Calculated properties

Calculations on Mg4Pt2GaGe in #187 with r²SCAN yield a formation energy of -0.7 eV/atom.